Computed values

| Compound | Symmetry | Functional | Result |
|---|---|---|---|
| Hf3Ni4Ge4 | Immm | DFT (r2SCAN) | resistivity–mean free path product along the worst axis 57.1 ×10⁻¹⁶ Ω m² |
| NdSm2Tb5 | Pbam | DFT (r2SCAN) | resistivity–mean free path product along the worst axis 15.8 ×10⁻¹⁶ Ω m² |
| FeRh9Pt2 | P4/mmm | DFT (r2SCAN) | resistivity–mean free path product along the worst axis 7.72 ×10⁻¹⁶ Ω m²; charge-current spin polarization Pj 7 % |
| SrIn2Ge | P21/m | DFT (r2SCAN) | resistivity–mean free path product along the worst axis 83.8 ×10⁻¹⁶ Ω m² |
| Ba8Pd2PtAu | P2/m | DFT (r2SCAN) | resistivity–mean free path product along the worst axis 64.8 ×10⁻¹⁶ Ω m² |
| BaSr5Au3 | P2/m | DFT (r2SCAN) | resistivity–mean free path product along the worst axis 41.4 ×10⁻¹⁶ Ω m² |
| LaPtSb | P63mc | r2SCAN+rVV10 | resistivity–mean free path product along the worst axis 130 ×10⁻¹⁶ Ω m² |
| Y3PdTe2 | C2/m | r2SCAN+rVV10 | resistivity–mean free path product along the worst axis 40.5 ×10⁻¹⁶ Ω m² |